one-shot HSE06 on r²SCAN+rVV10 orbitals and geometries gives a free-standing (010) film of 8 cation layers cut from polar orthorhombic (Pmn21) HfO2 (indexed on a 3.4 × 5.1 × 3.8 Å cell, bare) (remark: not checked against measurements; it may have no barrier to the lower form; only metastable) an E_surf (mean of both faces) of 0.8 J m⁻² and a relative energy with the bulk monoclinic (P21/c) phase set to zero of 297.2 meV per cation.